formula; space group; system; functional; remark; result
LiNi3O2F6; P21/c; -; PBE+U; -; maximum local spin moment 1.910 μ_B
YNbN₂S; P6̄m2; uniaxial strain ε = +1% along [0001]; GGA-PBE; without LO-TO splitting; maximum zone-center phonon frequency (no LO-TO splitting) 785 cm⁻¹
Ta₃AlC₂; P6₃/mmc; -; MACE-MPA-0 (machine-learned potential); -; formation energy per atom -0.61 eV/atom
PbSn; F222; -; GGA-PBEsol; -; cell volume per atom 29.1 Å³/atom
ZrV₂; Fd3̄m; at the lattice parameters of ZrFe₂; GGA-PBEsol; -; lowest Γ-point phonon frequency excluding acoustic modes (imaginary reported as negative) 187.4 cm⁻¹
ordered PbGe₀.₅Sn₀.₅; P3m1; -; PET-MAD-S 1.6 (machine-learned potential); -; formation energy per atom 0.18 eV/atom
InLiH₂F₂; R3m; at p = 8 GPa; mBJ; -; electron band mass 0.65 mₑ
GaSc₅N₆; Amm2; (001) biaxial strain, ε = -0.5%; PET-OMAD-S (machine-learned potential); -; "strain energy per atom 0.534 meV per atom; average in-plane stress (σ_xx + σ_yy)/2 (tensile > 0) -1.310 GPa"